Computed values

Si(110) surface with each topmost Si atom bonded to one H atom, etch step (*Si)(*SiH)2Si(OH) + H2O(g) → (*SiH)2Si(OH)2 + *SiH (H2O breaking the Si-Si back bond), A_cell = 1.25 nm²
functional: HSE06-D3(BJ)//r2SCAN+rVV10 with a CCSD(T) cluster correction
remark: r2SCAN+rVV10 missed its lab check on barriers
activation barrier (from the adsorbed state): 1.59 eV
transition-state energy (relative to the separated reactants): 1.26 eV
reverse barrier: 1.72 eV

methylated a-SiO₂ slab modeling SiOCH, bearing 2.8 Si-CH₃ groups and 1.4 OH groups per nm², reaction OH* + PhSH → SPh* + H2O (PhSH = benzenethiol), in-plane cell area 1.45 nm²
functional: HSE06-D3(BJ)//r2SCAN+rVV10
remark: r2SCAN+rVV10 missed its lab check on barriers; one patch of a glass that a learned potential made; the slab may have a lower form
activation barrier (from the adsorbed state): 1.90 eV
transition-state energy (relative to the separated reactants): 0.92 eV